crystal & space group & case & theory & κ$_{l}$,avg (300 K, BTE, r2SCAN, mass of one element modified) [W/(m·K)] & lattice thermal conductivity along the most conductive direction at 300 K (BTE, r2SCAN, atomic mass of one element changed) [W/(m·K)] & κ$_{lat}$ along the lowest-conductivity axis (T = 300 K, BTE, r²SCAN, mass of one atomic species changed) [W/(m·K)] & lattice thermal conductivity anisotropy κ$_{max}$/κ$_{min}$ at 300 K with one element's mass changed (BTE, r2SCAN) & isotopically pure average lattice thermal conductivity at 300 K (r2SCAN, BTE, one element's mass changed) [W/(m·K)] & mean relative phonon linewidth at 300 K (BTE, r2SCAN, one element's mass changed) [%] \\
\hline
B$_{6}$P & R$\bar{3}$m & temperature: 300, mass of: P, mass: 74.9 & Boltzmann equation in r²SCAN, with P's mass set to 74.9 & 166.54 & 173.17 & 153.29 & 1.13 & 180.46 & 0.16 \\
MgZn$_{7}$O$_{8}$ & P3m1 & temperature: 300, mass of: Mg, mass: 40.1 & Boltzmann equation in r²SCAN, with Mg's mass set to 40.1 & 32.98 & 37.23 & 30.85 & 1.21 & 36.06 & 0.85 \\
CdGe$_{2}$O$_{5}$ & P$\bar{1}$ & temperature: 300, mass of: Cd, mass: 40.1 & Boltzmann equation in r²SCAN, with Cd's mass set to 40.1 & 5.31 & 6.65 & 4.24 & 1.57 & 5.34 & 2.36 \\
CdSnP$_{2}$ chalcopyrite & - & temperature: 300, mass of: Cd, mass: 65.4 & Boltzmann equation in r²SCAN+rVV10, with Cd's mass set to 65.4 & 23.46 & 24.45 & 22.97 & 1.06 & 24.80 & 0.46 \\